{"formula": "antipolar orthorhombic (Pbca) ZrO2 with Lu on 6.25% of the cation sites and compensating vacancies on 1.56% of the O sites", "case": "clamped to the polar phase's (111) plane at -2% biaxial strain, in its own lowest orientation, one quasi-random Zr30Lu2O63 cell", "xc": "r2SCAN+rVV10", "effective coordination number of Lu": 6.4, "mean bond length of Lu [Å]": 2.201, "effective coordination number of Zr": 6.7, "mean bond length of Zr [Å]": 2.133, "effective coordination number of O": 3.4, "mean bond length of O [Å]": 2.135}